Compound  Case  Method  Remark  Shift in adsorption energy vs. the clean surface (positive if weaker) [eV]
Ir(MeCp)(chd) adsorbed on Ir(211) precovered with 7.7 CO per nm²  1.82 nm² cell, chd: 1,3-cyclohexadiene  rev-vdW-DF2  this method missed its lab check on clean surfaces; an adsorbate's ring lies on the surface, and has nearly left its metal; an adsorbed state may be short-lived  3.18
Rh(acac)(cod) adsorbed on Rh(111) precovered with 15.9 Zn per nm²  1.57 nm² cell, acac: acetylacetonate, cod: 1,5-cyclooctadiene  RPBE//rev-vdW-DF2  the same calculation in rev-vdW-DF2 missed its lab check on clean surfaces; it binds differently on the clean surface  0.02